Simulation summary

Calculations on a single Co adatom on bare ZrN(100) (unreacted with the surface) with RPBE (remark: the same calculation in r2SCAN+rVV10 missed its lab check) yield an energy gain on adsorption of an isolated atom, E(slab) + E(free atom) − E(adatom/slab) of 2.47 eV.
With HSE06+D3(BJ)//r²SCAN+rVV10, we obtain for one W adatom on Si(111):H (one H on each surface Si) (surface reactions not excluded) (remark: the same calculation in r2SCAN+rVV10 missed its lab check; it reacts with the surface, and a lower structure may well be missing) an energy gain on adsorption of an isolated atom, E(slab) + E(free atom) − E(adatom/slab) of 4.61 eV.
With r²SCAN+rVV10, we obtain for a single Ti adatom on bare TiN(111), ending in Ti (non-reacted adsorption configuration) (remark: this method missed its lab check; the slab's magnetism may be an artefact) an energy gain on adsorption of an isolated atom, E(slab) + E(free atom) − E(adatom/slab) of 4.42 eV.
Calculations on a single In adatom on clean AlN(10-10) (non-reacted adsorption configuration) with PBEsol (remark: the same calculation in r2SCAN+rVV10 missed its lab check) yield an energy gain on adsorption of an isolated atom, E(slab) + E(free atom) − E(adatom/slab) of 2.05 eV.
Calculations on a single Ir adatom on β-Si3N4(0001) with 6.0 Si-H and 6.0 NH per nm² (surface reactions not excluded) with PBEsol (remark: the same calculation in r2SCAN+rVV10 missed its lab check; it reacts with the surface, and a lower structure may well be missing) yield an energy gain on adsorption of an isolated atom, E(slab) + E(free atom) − E(adatom/slab) of 4.67 eV.
With r²SCAN+rVV10, we obtain for a single Ru adatom on W(110) (unreacted with the surface) (remark: this method missed its lab check) an energy gain on adsorption of an isolated atom, E(slab) + E(free atom) − E(adatom/slab) of 6.60 eV.
Calculations on a single Ir adatom on α-cristobalite SiO2(101) with 4.9 NH2 per nm² (non-reacted adsorption configuration) with PBEsol (remark: the same calculation in r2SCAN+rVV10 missed its lab check; the surface is metastable, as it has a lower form) yield an energy gain on adsorption of an isolated atom, E(slab) + E(free atom) − E(adatom/slab) of 3.80 eV.
With PBEsol, we obtain for Pd/Ru(0001) (single adatom, 1 ML H in fcc hollows) (surface reactions not excluded) (remark: the same calculation in r2SCAN+rVV10 missed its lab check; it reacts with the surface, and a lower structure may well be missing) an energy gain on adsorption of an isolated atom, E(slab) + E(free atom) − E(adatom/slab) of 3.45 eV.
Calculations on an adsorbed Ti monomer on graphene (non-reacted adsorption configuration) with PBEsol (remark: the same calculation in r2SCAN+rVV10 missed its lab check) yield an energy gain on adsorption of an isolated atom, E(slab) + E(free atom) − E(adatom/slab) of 2.10 eV.
With r²SCAN+rVV10, we obtain for a single Mn adatom on clean GaN(10-10) (non-reacted adsorption configuration) (remark: this method missed its lab check) an energy gain on adsorption of an isolated atom, E(slab) + E(free atom) − E(adatom/slab) of 2.51 eV.
Calculations on a single Bi atom adsorbed on monolayer WSe₂ (non-reacted adsorption configuration) with HSE06+D3(BJ)//r²SCAN+rVV10 (remark: the same calculation in r2SCAN+rVV10 missed its lab check) yield an energy gain on adsorption of an isolated atom, E(slab) + E(free atom) − E(adatom/slab) of 0.55 eV.
Calculations on a single Ni adatom on bare θ-TaN(0001), ending in Ta (unreacted with the surface) with PBEsol (remark: the same calculation in r2SCAN+rVV10 missed its lab check) yield an energy gain on adsorption of an isolated atom, E(slab) + E(free atom) − E(adatom/slab) of 5.66 eV.